Computed values

- wurtzite gallium nitride (space group P6_3mc), substitutional arsenic on the nitrogen site adjacent to a gallium monovacancy, N↑ − N↓ equivalent to 1 μB at q = -2 and 0 μB at q = -3: DFT (r2SCAN) (remark: one charge would lose its carrier to a band; such barriers missed their lab check, and real ones can be far lower) classical barrier for electron capture at charge state -2 (configuration-coordinate diagram) 0.21 eV, Marcus barrier for electron capture in charge state -2 0.21 eV
- diamond cubic Si (space group Fd-3m), Cu on Si's site, net spin 1 μB at charge 0 and 0 μB at charge -1: HISS (remark: the spin is unsure; a lower electronic state was found; a real capture probably passes through an excited state; from an extrapolated curve; such barriers missed their lab check, and real ones can be far lower) classical barrier for electron capture at charge state 0 (configuration-coordinate diagram) 0.03 eV
- IGZO (space group P2/m), substitutional cobalt on the gallium site, cation-ordered structure, total magnetic moment 4 μB for q = 0 and 3 μB for q = -1: DFT (r2SCAN) (remark: from an extrapolated curve; such barriers missed their lab check, and real ones can be far lower) classical barrier for hole capture at charge state -1 (configuration-coordinate diagram) 0.17 eV
- zinc blende GeSi (space group F-43m), substitutional rhodium on the silicon site, alloy with ordered site occupancy, spin-only moment 1 μ_B at charge state 0, 0 μ_B at charge state -1: DFT (r2SCAN) (remark: the same atoms are lower as another defect; the carrier changes its orbital on the way; a real capture probably passes through an excited state; from an extrapolated curve; such barriers missed their lab check, and real ones can be far lower) classical barrier for electron capture at charge state 0 (configuration-coordinate diagram) 0.00 eV, classical barrier for hole capture at charge state -1 (configuration-coordinate diagram) 0.43 eV
- monoclinic zirconia, substitutional germanium on the zirconium site, N↑ − N↓ equivalent to 1 μB at q = +1 and 0 μB at q = 0: DFT (r2SCAN) (remark: the host also self-traps holes; from an extrapolated curve; such barriers missed their lab check, and real ones can be far lower) classical barrier for hole capture at charge state 0 (configuration-coordinate diagram) 0.15 eV, Marcus barrier for hole capture in charge state 0 0.17 eV
- bixbyite indium oxide, substitutional bismuth on the indium site, indium site having 6 oxygen neighbours, mean distance 2.19 Å, excess of spin-up over spin-down worth 1 μB at charge +1 and 0 μB at charge 0: DD-r2SCAN (remark: the host also self-traps holes; such barriers missed their lab check, and real ones can be far lower) classical barrier for hole capture at charge state 0 (configuration-coordinate diagram) 0.71 eV, Marcus barrier for hole capture in charge state 0 0.60 eV
- zinc blende gallium arsenide (space group F-43m), substitutional titanium on the gallium site, N↑ − N↓ equivalent to 1 μB at q = 0 and 2 μB at q = -1: DD-r2SCAN (remark: such barriers missed their lab check, and real ones can be far lower) classical barrier for electron capture at charge state 0 (configuration-coordinate diagram) 0.05 eV, Marcus barrier for electron capture in charge state 0 0.05 eV
- monoclinic HfO2 (space group P21/c), Sr on Hf's site, net spin 0 μB at charge 0 and 1 μB at charge -1, in a metastable form at charge -1: HISS (remark: one charge is never the lowest (negative U); the carrier changes its orbital on the way; one vibration describes it poorly; from an extrapolated curve; such barriers missed their lab check, and real ones can be far lower) classical barrier for electron capture at charge state 0 (configuration-coordinate diagram) 0.03 eV, Marcus barrier for electron capture in charge state 0 0.01 eV